First-principles data

gaseous Si(vinyl)Cl3 by PBE0-D3(BJ) -> Si-C distance (centre to ligand) 1.835 Å, Si-Cl distance (centre to ligand) 2.038 Å, intrinsic atomic orbital charge on the central Si 1.15 e, Bader charge on the central Si 2.92 e
the gas-phase reaction SiBr(CH3)3 → Si(CH3)3 + Br by a collision-limit estimate on PBE0-D3(BJ) with Lindemann falloff (remark: not checked against measurements) -> log10 of an upper bound on the rate constant in s⁻¹ (300 °C, in 100 Pa of N2) -20.5
H2 on the Sc/Si-terminated ScSi(010) surface (c < a < b setting) by rev-vdW-DF2 -> zero-point energy change on adsorption 0.08 eV, net Bader charge on the adsorbate -0.09 e, work function change on adsorption (one adsorbate per 1.16 nm²) -0.05 eV, highest harmonic wavenumber of the adsorbate 3824 cm-1
fluorite-type Ga2Pt by TASK (remark: not checked against measurements) -> Fermi surface area summed over both spins 37.4 Å⁻², mean Fermi velocity 12.9 ×10⁵ m/s, density of states at the Fermi level 0.329 states/(eV atom)
AlCl2(ads) → AlCl(ads) + Cl(ads) on the Mo(111) surface by RPBE//rev-vdW-DF2 (remark: this method puts whole depositions too far uphill) -> reaction energy (each species adsorbed separately) -0.21 eV
the gas-phase reaction SeH2 + H2O → SeH(OH) + H2 by r²SCAN-D4//PBE0-D3(BJ) (remark: not checked against measurements) -> reaction enthalpy at 298 K 125.2 kJ/mol
β-Si3N4(0001) with 6.0 NH2 and 6.0 NH per nm², reaction N-MoF5* + NH3 + NH3 → N-MoF4(NH2)* + NH3·HF (co-reactant's ligand exchange; following N-H* + MoF6 → N-MoF5* + HF; the grafted Mo is bonded to one N of the surface; one surface proton has also moved), 1.50 nm² cell by r²SCAN+rVV10 -> zero-point correction to the co-adsorption energy of both molecules before reaction 0.15 eV
AlF on Rh(211), slab cell with a surface area of 1.07 nm² by optB88-vdW//rev-vdW-DF2 (remark: not checked against measurements) -> mean adsorption energy per adsorbate (negative if bound) (0.9 per nm²) -3.75 eV, mean adsorption energy per adsorbate (negative if bound) (5.6 per nm²) -3.90 eV, mean adsorption energy per adsorbate (negative if bound) (11.2 per nm²) -3.70 eV
elementary step Al(N(CH3)2)3* + TiCl4* → Al(N(CH3)2)3Cl* + TiCl3* over Al3Ti(110) with Al termination by rev-vdW-DF2 (remark: this method missed its lab check) -> activation barrier from the separately adsorbed reactants 1.27 eV
Pca2_1 Hf0.5Zr0.5O2:(Y,Sc) with 3.12% Y and 3.12% Sc on the cation sublattice and 1.56% charge-compensating V_O on the O sublattice, fully relaxed, one Hf15Zr15YScO63 special quasirandom structure (SQS), single-domain, x_1 along the long axis and x_3 along P, with P referenced to fluorite by r²SCAN+rVV10 (remark: not checked against measurements) -> piezoelectric constant e33 -1.35 C/m², piezoelectric constant e31 -1.31 C/m², piezoelectric constant e32 -1.47 C/m², piezoelectric constant e15 -0.19 C/m², piezoelectric constant e24 0.67 C/m²
V3CP (Cmcm), geometry optimized at the r²SCAN level, axis convention a < c < b by HSE06 -> ballistic conductance per area (across the (111) plane) 0.637 ×10¹⁵ S/m²
B2 AlRu, Ge incorporated on the Ru sublattice by PBEsol (remark: not checked against measurements) -> relaxation volume 3.4 Å³, slope of the formation energy with tensile biaxial strain in the (001) plane -49 meV/%, slope of the formation energy with tensile strain under uniaxial stress along [100] -17 meV/%
GaP, migration of the Si interstitial, path: the lowest for long-range travel, charge +2 by HSE06 (remark: a rival form or path lies close; not checked against measurements) -> lowest principal value of the saddle's elastic dipole less the ground state's orientation average (positive if it expands the crystal) -11.0 eV, middle principal value of the saddle's elastic dipole less the ground state's orientation average (positive if it expands the crystal) -4.2 eV, highest principal value of the saddle's elastic dipole less the ground state's orientation average (positive if it expands the crystal) 12.4 eV
Cl substituting for Al at the metastable form of the coincidence interface of RuAl(110) with O-terminated α-quartz SiO2(0001), one solute per 1.26 nm² of interface, lattice-matched at 10:6 surface cells with a 0° twist, mismatch strain of 1.1% and -1% taken up by SiO2 by PBEsol (remark: not checked against measurements; an idealized interface, with no sites tried inside the SiO2; the partner has distorted; the clean interface may be only metastable; the interface was relaxed in a higher electronic state; the solute relaxes over 1 Å off that site) -> segregation energy from a substitutional site in bulk RuAl (negative if bound) (most stable site) -3.66 eV
cubic BN, Zn incorporated on the B sublattice, charge state -1 by r2SCAN -> distance from Zn to N (the 4 nearest N) 1.82 Å, stretching force constant between Zn and N (the 4 nearest N) 18.6 eV/Å²
Si(100)-(2×1), with one F on each dimer atom, N atom (bonded to 2 C and Si, and to Si of the surface) of intact adsorbed SiMe3(NMe2), coverage 0.85 per nm² by r²SCAN ΔSCF on r²SCAN+rVV10 geometries (remark: its lab check passed, but had no case like this) -> core-level N 1s binding energy (from the vacuum level of the adsorbate-free surface, calibrated to one measured line) 406.16 eV
(Y_Hf, V_O) defect pair at the 180° domain wall parallel to (010) in the polar orthorhombic Pca2₁ phase of HfO2, with the tetragonal pattern reversed and the polar layers in register, which is locally Pbca, charge +1, defect at (0, 0, 0) and (0.25, -0.25, 0.25) of the non-polar parent's cell, 3-fold O site, one defect per 53 Å² of wall, wall moving with oxygen staying in its cation tetrahedron by r²SCAN on r²SCAN+rVV10 geometries (remark: not checked against measurements) -> barrier for the same area of wall without the defect 2.063 eV
SnO2 (P42/mnm) with Zr on 6.25% of the Sn sites (1.7×10²¹ cm⁻³), periodic array of neutral dopants, at the undoped r2SCAN lattice, no spin-orbit coupling by r2SCAN (remark: not checked against measurements) -> dopant scattering potential for electrons (rms matrix element times cell volume, between states 0.82 Å⁻¹ apart and 1.90 eV from the band edge) 47 eV Å³
amorphous InGaZnO4, O atom (bonded to 1 In, 1 Ga and 1 Zn; 2.57 Å from the defect) at an O vacancy holding two H (charge +2; as one H on metal and a hydroxyl; the missing O was bonded to 2 Ga and 1 Zn; nearest metals Ga at 1.8 Å, Ga at 1.9 Å, Zn at 2.5 Å, Zn at 3.9 Å and Ga at 3.9 Å) by HSE06 on r²SCAN geometries (remark: such values missed their lab check; a learned potential made the glass) -> quadrupole coupling C_Q of ¹⁷O 5.26 MHz
one ruthenium atom on an unsupported, defect-free monolayer of GaS by RPBE on r²SCAN+rVV10 geometries (remark: not checked against measurements; a trap on the path costs more to leave; the highest hop lies on one face, not in the crossing) -> barrier to pass through the sheet from where it lands 0.10 eV
SnZr2C MAX phase, r2SCAN-optimized geometry by HSE06 + Boltzmann transport with a constant mean free path (remark: the same calculation in r2SCAN missed its lab check) -> apparent carrier density from the size of the mean Hall coefficient at 295 K 3.55 ×10²² cm⁻³, Hall mobility at 295 K per nm of mean free path 1.19 cm²/(V s)
amorphous indium zinc oxide (In:Zn = 1:3 in atomic ratio) with interstitial oxygen, at a site where it rests at charge 0 as a peroxide ion, with O bonded to Zn at 1.94 Å, In at 2.17 Å, and O bonded to Zn at 1.98 Å, In at 2.24 Å, In at 2.63 Å by DD-PBE0 (remark: a learned potential made the glass; not checked against measurements, and a related check on crystals missed; a single hole may be bound too weakly; one site in one model) -> transition level below conduction band (0/-1) 0.50 eV, transition level above valence band (0/-1) 2.35 eV
substrate-free ZrO2 film 8 cation layers thick, cut parallel to the (011) plane of the monoclinic P21/c crystal, 1×2 in-plane supercell, unpassivated by r²SCAN+rVV10 (remark: not checked against measurements) -> surface stress along the cell's 5.13 Å edge (positive if tensile) -1.31 N/m, surface stress perpendicular to the cell's 5.13 Å edge (positive if tensile) 2.10 N/m, magnitude of the shear surface stress along the cell's 5.13 Å edge 0.26 N/m
a single Co adatom on one layer of pseudomorphic Mo on Ru(0001) by PBEsol (remark: the same calculation in r2SCAN+rVV10 missed its lab check on metal adatoms; functionals disagree on its spin; the added element's arrangement is assumed) -> adsorption energy from the free atom (negative if bound) -5.274 eV
the aqueous cleavage of the Si-O bond of SiH2(OSiH3)-OSiH3 (a cluster model of hydrogen silsesquioxane) by water, 3 further explicit waters, in pure water, associative path by ωB97M-V/SMD//B3LYP-D4 (remark: this method missed its lab check) -> gas-phase electronic part of the Gibbs energy barrier at 25 °C 58.3 kJ/mol, continuum solvation part of the Gibbs energy barrier at 25 °C -27.9 kJ/mol, zero-point part of the Gibbs energy barrier at 25 °C -1.6 kJ/mol, thermal enthalpy part of the Gibbs energy barrier at 25 °C -2.8 kJ/mol, entropic (-TΔS) part of the Gibbs energy barrier at 25 °C 50.1 kJ/mol
gas-phase ion-pair formation e⁻ + InMe2(NMe2) → InMe(NMe2)⁺ + CH3⁻ + e⁻ by PBE0-D3(BJ)//ωB97X-D3(BJ) (remark: not checked against measurements) -> thermochemical threshold energy at 0 K 8.81 eV
2H-MoS2 (P63/mmc), Er on Mo's site by HSE06 (remark: not checked against measurements; 4f levels left out) -> transition level above valence band (-1/-2) 0.87 eV, transition level below conduction band (-1/-2) 0.58 eV
a-InGaZnO (In:Ga:Zn = 1:3:2), In atom (with a share of the trapped electrons; neighbours O at 2.10, 2.13, 2.21 and 2.39 Å; nearest metal In at 2.90 Å; 1.77 Å from the defect) at an O vacancy holding one H (charge -1; as H on metal; the missing O was bonded to 2 In and 1 Ga; nearest metals In at 1.4 Å, In at 1.8 Å, Ga at 2.3 Å, Zn at 3.4 Å and Zn at 3.4 Å) by LAK ΔSCF on r²SCAN geometries (remark: not checked against measurements; a learned potential made the glass; metals trap two of the electrons, and in HSE06 such forms are almost never as stable as charge +1; without the cell's charged background, about 0.2 eV higher per unit of positive charge) -> core-level In 3d binding-energy shift (relative to its element's mean in the defect-free film) -0.32 eV
Cl-atom loss on electron ionization of gaseous TiClBr2 (products: TiBr2⁺ + Cl + 2 e⁻) by B2GP-PLYP-D3(BJ)//ωB97X-D3(BJ) (remark: not checked against measurements) -> thermochemical threshold energy at 0 K 12.40 eV
a-InGaZnO (In:Ga:Zn = 2:1:1), In atom (with a share of the trapped electrons; neighbours O at 2.08, 2.23, 2.24 and 2.28 Å; nearest metal In at 2.78 Å; 2.01 Å from the defect) at an O vacancy holding one H (charge -1; as H on metal; the missing O was bonded to 3 In and 1 Zn; nearest metals In at 2.0 Å, In at 2.1 Å, Zn at 2.3 Å, In at 2.5 Å and Zn at 3.3 Å) by r2SCAN (remark: a learned potential made the glass; it may ionize in a larger cell; metals trap two of the electrons, and in HSE06 such forms are almost never as stable as charge +1; includes a lasting rearrangement of the glass) -> gain of s electrons in the atom's sphere (relative to the same atom without the defect) 0.12
gas-phase reaction BH3 + H2O → BH2(OH) + H2 by r²SCAN-D4//PBE0-D3(BJ) (remark: not checked against measurements; the barrier from the reactants' complex may be much higher) -> activation enthalpy at 298 K (one step, from separated reactants) 12.8 kJ/mol
8-layer WS2 slab with the stacking sequence AbA BcB CaC AbA BcB CaC AbA BcB, sites labeled bottom to top, uppercase for anions and lowercase for cations by rev-vdW-DF2 (remark: not checked against measurements) -> mean electrostatic potential at layer 8's atoms minus layer 7's (from the bottom) -68.9 mV